When PtVHf2N (P4/mmm) is calculated with DFT (r2SCAN), the absolute value of the spin moment μS at the V site (SOC included) is 1.42 Bohr magnetons.
We ran DFT (r2SCAN) on BaHg4 (I4/mmm) and found that its electron occupation of the 5p subshell per barium atom is 6.0, its normalized first moment of the occupied Ba 5p projected density of states about EF is -14.31 eV, its electron occupation of the 5d subshell per mercury atom is 10 and its normalized first moment of the occupied Hg 5d projected density of states about EF is -7.42 eV.